Simulation summary

Compound  Case  Functional  Remark  Cd 3d core-electron binding energy shift (ΔCEBE) relative to the pristine lattice [eV]
cubic CdTe  V_Te–In_Cd, charge -1, atom: Cd with 1 Cd at 2.78 Å and 3 Te at 2.95 to 3.24 Å, 2.1 Å from the defect  HSE06 ΔSCF on r2SCAN geometries  such values missed their lab check, which had only other elements  -0.66